## CoY [I41/amd, no. 141]
r2SCAN results
modulus of rigidity (G): 39 GPa
elastic modulus: 98 GPa

## ZrZn2GeN4 [Pm, no. 6]
r2SCAN results
net magnetization: 0.00 μ_B/atom

## RuScAu2O6 [C2, no. 5]
r2SCAN results
cell volume per atom: 12.4 Å^3/atom

## W2Ta2HfB4C3 [P-6m2, no. 187], (10-15) surface
PBEsol results
surface formation energy: 3.54 J/m²